Simulation summary

We ran rVV10 on a sheet of CaS2O6 (space group R3) (2 layers) (remark: doubtful) and found that its electron affinity is 3.1 eV.

When a (001)-oriented KNaZnSe2 surface (space group C2/c, #15) (5.4 Å thick film) is calculated with LDA, the electron affinity is 2.5 eV.

When a (110)-oriented Ga2NP surface (space group Pmc2_1, #26) (9.1 Å thick film) is calculated with r2SCAN+D3(BJ)-ATM, the electron affinity is 3.8 eV.

We ran r2SCAN+D3(BJ) on a sheet of Hf3TiS3Se5 and found that its electron affinity is 5.4 eV.

When the (100) surface of SrInN (space group P4/nmm) (3.8 Å film) is calculated with r2SCAN+D3(BJ)-ATM, the electron affinity is 1.9 eV.

We ran PBEsol on the (100) surface of BiMnO3 (space group Pnma) (8.4 Å film) and found that its electron affinity is 4.7 eV.

When a (100)-oriented Cu2GeSe2Te surface (space group Imm2, #44) (4.0 Å thick film) is calculated with PBEsol, the electron affinity is 4.3 eV.

We ran HISS on a (11-20)-oriented KHS surface (space group R3m, #160) (4.9 Å thick film) and found that its electron affinity is 1.5 eV.